{"compound": "Li2CaZrS4", "space_group": "P2/m", "method": "DFT-HSE06", "computed band gap [eV]": 1.85}
{"compound": "CuCrTiSe4", "space_group": "Imma", "method": "DFT-r2SCAN", "nearest neighbours (Cu–Se) [Å]": 2.37, "nearest neighbours (Cr–Se) [Å]": 2.55, "nearest neighbours (Ti–Se) [Å]": 2.56}
{"compound": "Ca2Cu2Si", "space_group": "C2/c", "method": "DFT-r2SCAN", "unscreened plasma energy of free electrons [eV]": 2.08, "least unscreened plasma energy over polarisations [eV]": 1.52, "lowest plasmon [eV]": 12.57, "plasmonic quality −ε1/ε2 at 633 nm": 0.30, "sunlight absorbed by an opaque piece [%]": 42, "daylight through a 10 nm film [%]": 30}
{"compound": "La2RuRh3Si4", "space_group": "P-4m2", "method": "DFT-r2SCAN", "unscreened plasma energy of free electrons [eV]": 3.59, "least unscreened plasma energy over polarisations [eV]": 3.10, "sunlight absorbed by an opaque piece [%]": 47, "daylight through a 10 nm film [%]": 32, "mean interband ε2 from 800 to 2500 nm": 24}